polar orthorhombic Hf0.5Zr0.5O2 (space group Pca2_1) with 6.25% of the cations replaced by Al and 6.25% by P, unstressed, one Hf14Zr14Al2P2O64 special quasi-random structure, single-domain, long axis labelled 1, positive 3 along the polarization relative to the fluorite parent phase / r²SCAN+rVV10 (remark: not checked against measurements) / piezoelectric constant e31 -1.60 C/m² / piezoelectric constant e32 -1.48 C/m² / piezoelectric constant e15 -0.21 C/m² / piezoelectric constant e24 0.68 C/m²